First-principles data

Formula  Case  Method  Remark  Distance between Ag and its nearest neighbor F in the -1 charge state [Å]  off-center displacement of Ag (charge state -1) [Å]  Distance between Ag and its nearest neighbor F in the -2 charge state [Å]  off-center displacement of Ag (charge state -2) [Å]  Distance between Ag and its nearest neighbor F in the -4 charge state [Å]  off-center displacement of Ag (charge state -4) [Å]
orthorhombic yttrium trifluoride  Ag-for-Y substitution  DD-RSH-CAM  this charge state isn't settled  2.12  0.48  2.44  0.09  2.42  0.90